tetragonal Ta₃Mo₃N₄ (P4mm), [110]–[001] shear strain: +4.5% by GGA-PBE -> strain energy 9.889 meV/atom, shear stress τ 6.019 GPa
orthorhombic Hf₃Nb₅N₈ (Fmm2), biaxial ε_∥ = -1.5%, (001) plane by MACE-MPA-0 (machine-learned potential) -> strain energy 9.622 meV/atom, mean in-plane normal stress in the tension-positive convention -9.479 GPa